formula; theory; remark; harmonic free energy of adsorption at 10 Pa and 200 °C [eV]; harmonic free energy of adsorption at 10 Pa and 300 °C [eV]; harmonic free energy of adsorption at 10 Pa and 400 °C [eV]
CH₃CHNCH₃ on Al-terminated Ni₂Al₃(10-11); optB88-vdW//rev-vdW-DF2; the same calculation in rev-vdW-DF2 missed its lab check on binding energies; -0.99; -0.70; -0.42
AlI3 adsorbed on Al-terminated NiAl(100); RPBE//rev-vdW-DF2; "the same calculation in rev-vdW-DF2 missed its lab check on binding energies; some starts fell apart, so it may be short-lived"; -0.53; -0.28; -0.03